{"compound": "hexagonal gallium mononitride", "system": "vacant nitrogen site neighboring a vacant gallium site, charge +2, spin 1, about Cs symmetry, nucleus: Ga with 4 N at 1.93 to 1.94 Å, 1.93 Å from the atom with the most spin, mean of 2 alike", "method": "HSE06", "remark": "the isotropic part lacks core polarization", "⁶⁹Ga principal hyperfine coupling constant (smallest in magnitude) [MHz]": -44.9, "gallium-69 hyperfine parameter along the principal axis of second-strongest coupling [MHz]": -50.8, "⁶⁹Ga principal hyperfine coupling constant (largest in magnitude) [MHz]": -52.2}
{"compound": "beta-Ga2O3", "space_group": "C2/m", "system": "interstitial O next to interstitial O, charge +1, spin 1/2, about C1 symmetry, nucleus: Ga with 6 O at 1.92 to 2.08 Å, 2.94 Å from the atom with the most spin", "method": "HSE06", "remark": "this charge is never the stable one; the isotropic part lacks core polarization", "⁶⁹Ga principal hyperfine coupling constant (smallest in magnitude) [MHz]": -18.0, "gallium-69 hyperfine parameter along the principal axis of second-strongest coupling [MHz]": -18.2, "⁶⁹Ga principal hyperfine coupling constant (largest in magnitude) [MHz]": -18.3}